Computed values

- CsCl-type BeTi, point defect Zr_{Ti}, 1 out of 32: SOGGA11 substitutional energy 0.23 eV
- GaAl2PSb2 (Cm), point defect As_{P}, 1 out of 6: DFT (LDA) (remark: doubtful: it includes the strain energy of another functional's geometry) substitutional energy 0.16 eV
- ZrNbMoN3 (P-3m1), point defect In_{Mo}, 1 out of 8: r2SCAN+D3(BJ) substitutional energy 2.23 eV
- rocksalt cadmium(II) oxide, point defect Ga_{Cd}, 1 out of 16: SevenNet-0 (machine-learned potential) substitutional energy -1.09 eV
- Y3SbO7 (Cmcm), point defect Hf_{Y} (8-fold site), 1 out of 12: PET-OMat-S (machine-learned potential) substitutional energy 0.88 eV
- Sr2Pd3 (C2/c), Ba substituting for Sr, 1 in 12: DFT-PBEsol substitutional energy 0.09 eV
- Bi2O2Se (bismuth oxyselenide) (I4/mmm), point defect Cd_{Bi}, 1 out of 10: rev-vdW-DF2 (remark: doubtful: it includes the strain energy of another functional's geometry) substitutional energy 1.08 eV
- KBrF4 (potassium tetrafluorobromate(III)) (I4/mcm), point defect Na_{K}, 1 out of 4: r2SCAN+D4 substitutional energy 0.52 eV
- RbSe (P31m), point defect Cs_{Rb} (site 1 of 2), 1 out of 18: DFT-r2SCAN substitutional energy 0.01 eV
- hexagonal tungsten disilicide (P6222), point defect Fe_{W}, 1 out of 9: DFT-PBEsol substitutional energy 0.88 eV
- Sc5As4Se (C2/m), Sb substituting for As (site 2 of 2), 1 in 12: r2SCAN+SOC (remark: doubtful: it includes the strain energy of another functional's geometry) substitutional energy 1.33 eV
- B3N2P (C222), point defect S_{N} (site 3 of 3), 1 out of 8: DFT-r2SCAN substitutional energy 3.76 eV